Calculated properties

initially bare cubic TaN(100), then modified (N replaced by 3 F: 1.3 per nm²), recoil ejection of F from the surface, kick along the outward normal to the F atom, which has 1 F-Ta bond to the surface and is outermost, 0.77 nm² cell at 0 K | r2SCAN molecular dynamics (remark: not checked against measurements; the fragment may still share charge with the slab where its flight was stopped) | min. recoil energy required for ejection: 6.10 eV | ratio of the threshold recoil energy T_th to the fixed-atom removal energy E_rem: 1.00